First-principles data

| Crystal | System | Method | Remark | ¹⁷O C_Q [MHz] | EFG tensor asymmetry |
|---|---|---|---|---|---|
| InGaZnO$_{4}$ (amorphous, low density, 5.24 g/cm³) | O atom (bonded to 3 In; 3.80 Å from the defect) at an O vacancy holding one H (charge +1; as H on metal; the missing O was bonded to 2 In and 1 Zn; nearest metals In at 2.0 Å, In at 2.1 Å, Zn at 2.2 Å, Zn at 3.1 Å and Ga at 3.2 Å) | r2SCAN meta-GGA | such values missed their lab check; a learned potential made the glass | 1.96 | 0.68 |